First-principles data

formula & space group & case & functional & remark & result \\
\hline
ZrB2 & P6/mmm & dissolved In, rich limits set by the pure elements or spontaneous vacancies, ignoring other compounds & optB86b-vdW on r2SCAN geometries & the same calculation in r2SCAN missed its lab check; may not be converged with the cell's size; this route is in doubt & equilibrium activation energy of diffusion by Zr vacancies, from its most stable site (Zr-rich) 11.09 eV; equilibrium activation energy of diffusion by Zr vacancies, from its most stable site (B-rich) 7.26 eV \\
ZrC & Fm-3m & dissolved Mg, rich limits set by the pure elements or spontaneous vacancies, ignoring other compounds & optB86b-vdW on r2SCAN geometries & the same calculation in r2SCAN missed its lab check; this route is in doubt & equilibrium activation energy of diffusion by Zr vacancies, from its most stable site (Zr-rich) 11.29 eV; equilibrium activation energy of diffusion by Zr vacancies, from its most stable site (C-rich) 10.11 eV \\